Al(111) on YF3(010) | r2SCAN+rVV10 with HSE06 band edges | electron barrier: 2.96 eV
GaN(0001)/NiP3 interface | r2SCAN with HSE06 band edges (remark: this method failed its lab check) | electron barrier: 0.34 eV | hole barrier: 2.81 eV
4H-SiC(000-1)/LaGa2 interface | r2SCAN with HSE06 band edges (remark: this method failed its lab check) | electron barrier: 2.32 eV | hole barrier: 0.82 eV
a-Ta0.7Mg0.3O2.05/GaN gate stack | r2SCAN with hybrid band edges (remark: a learned potential made the glass; this method failed a lab check: barrier for electrons) | electron barrier: 1.554 eV
P-62m TaN(10-10) on C2/c CaAl4O7(100) | r2SCAN+rVV10 with HSE06 band edges (remark: this method failed a lab check: a barrier's change between two metals on one substrate) | electron barrier: 2.00 eV | hole barrier: 3.88 eV
AlGaAs2(110)/Tl interface | r2SCAN with HSE06 band edges (remark: this method failed a lab check: a barrier's change between two contacts on one III–V crystal; this method failed a lab check: a barrier's change between two nitrides or other such compounds on Si or Ge) | electron barrier: 0.98 eV | hole barrier: 0.76 eV
Im-3m Fe(110) on R-3c RhF3(10-14) | r2SCAN+rVV10 with HSE06 band edges (remark: this method failed a lab check: a barrier's change between two metals on one substrate) | electron barrier: 1.81 eV | hole barrier: 1.39 eV
1L-PtS2/Cr(110) interface | r2SCAN+rVV10 with HSE06 band edges (remark: this method failed a lab check: a barrier's change between two contacts, against spectra) | electron barrier: 1.381 eV | hole barrier: 1.269 eV